First-principles data

* RhCl3 adsorbed on Rh(111) precovered with 23.8 B per nm², 1.01 nm² cell: rev-vdW-DF2 (remark: the surface itself rearranges; the layer rearranges into a lower form than its reference; an adsorbed state may be short-lived; it may split as it lands; the layer has a lower arrangement that the search missed) shortest bond from adsorbate Rh to surface B 2.08 Å, shortest bond from adsorbate Cl to surface B 1.81 Å, longest Rh-Cl bond length within the adsorbate 2.82 Å